Simulation summary

Within LAK on r2SCAN geometries, an H atom (neighbours Zn at 1.59 Å (which has 3 O), Zn at 1.71 Å (3 O); nearest O at 2.67 and 2.88 Å) at interstitial H (charge -1; as H on metal; nearest metals Zn at 1.6 Å, Zn at 1.7 Å, In at 3.3 Å, Zn at 3.4 Å and Zn at 3.4 Å) in low-density non-crystalline InGaZnO4 (mass density 5.24 g/cm³) (remark: such values missed their lab check, which had only other elements; a learned potential made the glass; usually not the lowest form at this charge) is found to have a ²H quadrupole coupling constant C_Q of 0.081 MHz and a η (EFG) of 0.30.
Within ωB97M-V//r2SCAN+rVV10, H2(ads) on a-SiO2, Si-CH3 site density 4.1 /nm² (molecular adsorption, coverage 0.69 nm⁻²) (remark: not checked against measurements; one small patch, and a learned potential made the glass) is found to have a ΔE_ads (negative means binding) of -0.11 eV.
Within ωB97M-V//ωB97X-D3(BJ), the gas-phase dissociative electron attachment e⁻ + Si(O)MeCl → SiOCl⁻ + CH3 (remark: not checked against measurements) is found to have an Eth (thermochemical, 0 K) of 0.48 eV.
Within r2SCAN+rVV10, partially Cl-substituted Si(100)-(2×1):H (one H per dimer atom, 6.8 H nm⁻² exchanged for Cl) (periodic surface cell, 1.18 nm² in area) is found to have a pre-modification mean Bader charge of surface Si that becomes bonded to 1 added Cl of 0.68 e, an avg. Bader partial charge, surface Si carrying 1 added Cl, after modification of 0.74 e, an average initial length of the Si–Si back bonds left unbroken by the modification, for surface Si atoms that bond to 1 added Cl of 2.373 Å and an average backbond length to Si after the modification for surface Si bound to 1 of the added Cl (intact backbonds only) of 2.377 Å.
Within r2SCAN+rVV10, one Ne atom on free-standing pristine monolayer 1T-PtSe2 (TS geometry for crossing the membrane) (remark: bonds of the sheet break open) is found to have a guest–midplane distance of 0.01 Å, a Ne Bader charge of -0.07 e, a minimum interatomic distance d_min between guest neon and the sheet's platinum of 2.32 Å, a pore expansion ⟨Δr∥⟩ (mean in-plane displacement of the nearest atoms, positive away from the guest) of 0.40 Å, a maximal single-atom displacement in the host sheet of 1.24 Å and a total magnetic moment of 0.00 Bohr magnetons.
The (Y(Hf) + V(O)) complex in monoclinic HfO2 (charge 0, spin 1/2, on the O site with 3 Hf at a mean 2.08 Å, about C1 symmetry, nucleus: O with 3 Hf at 2.05 to 2.11 Å, 2.11 Å from the atom with the most spin) was studied in DD-PBE0 on HSE06 geometries, where its Fermi contact hyperfine coupling a_iso of ¹⁷O equals -5.49 MHz, its ¹⁷O anisotropic HFCC A_aniso (A∥ = A_iso + 2A_aniso) equals -3.24 MHz and its site spin magnetisation (Voronoi-cell integration) equals 0.050 electrons.
Within DFT-LDA, wurtzite ZnO alloyed with Cd at 4.17% of the cation sites (stress-free, Zn46Cd2O48 SQS supercell, one configuration) (remark: the same calculation in r2SCAN+rVV10 missed its lab check) is found to have an optical dielectric constant normal to the c-axis of 5.24 and a high-frequency relative permittivity ε∞ along c of 5.28.
Within LDA on r2SCAN+rVV10 geometries, a free-standing (001) slab of polar orthorhombic (Pca21) ZrO2 with 6 cation layers (polar axis c, with 1 × (3 O replaced by 2 N) on each face per 27 Å² cell, faces named by its polarization as cut) (remark: not checked against measurements; the film left that phase as it relaxed, and what it became depends on the search; rough, as the bare film leaves this phase) is found to have an energy to replace 3 O of the bare film with 2 N, using NH3 and producing H2O (negative if favored) of 4.927 eV.
Within r2SCAN ΔSCF on r2SCAN+rVV10 geometries, a surface Ru atom (bonded to 3 H and 9 Ru, and to S of the adsorbate; 0.1 Å above the adsorbate-free surface's top heavy atom; one of 3 alike) beside adsorbed atomic S on Ru(0001), with a full layer of H in fcc hollows (coverage 0.99 per nm²) is found to have a Ru 3d5/2 core-level binding energy (CLBE, Fermi-level reference, aligned to one measured peak) of 279.93 eV, a Ru 3d5/2 core-level shift with respect to the substrate line of -0.06 eV, a Ru 3d5/2 CLS in the initial-state approximation, relative to the substrate peak of -0.07 eV and a final-state contribution to the Ru 3d5/2 core-level shift relative to the substrate peak of 0.01 eV.
Within ωB97X-D3(BJ), gaseous Pd(hfac)2⁻ (doublet, anion of: bis(hexafluoroacetylacetonato)palladium) is found to have a Pd–O distance (center to ligand) of 2.213 Å, a smallest oxygen–palladium–oxygen angle of 86 deg and a maximum O-Pd-O angle of 180 deg.
Co_Al at the Σ5(310)[001] STGB in NiAl (CsCl structure) (3.86 solutes per nm² of boundary) was studied in PBEsol + Landauer transport (remark: the same calculation in r2SCAN missed its lab check on pure metals' clean boundaries; the functionals differ widely on the added resistance; what a magnetic solute adds depends strongly on the functional; may not be converged), where its spin-up channel area-specific resistance equals 1.14 fΩ m² and its specific resistance of the spin-down channel equals 1.61 fΩ m².
the aqueous cleavage of the Si-N bond of Si(NHSiH3)3-NH2 (a cluster model of silicon nitride) by H2O2 (keeping its O-O bond) (explicit solvation by 3 further H2O, 1 mol dm⁻³ etchant, by an associative mechanism) was studied in LC-ωPBE-D3(BJ)/SMD//B3LYP-D4 (remark: this method missed its lab check; the change with temperature is unreliable; ωB97M-V's Si-N barriers are far below those from measured etch rates), where its decadic logarithm of the Eyring–Polanyi rate per bond in s⁻¹ at 80 °C with etchant at 1 mol dm⁻³ equals 3.0.